With PBE0-D3(BJ)//ωB97X-D3(BJ), we obtain for gaseous IrCp(SMe2) (name: (cyclopentadienyl)(dimethyl sulfide)iridium) (remark: not checked against measurements) a negative-ion vertical detachment energy of 0.82 eV.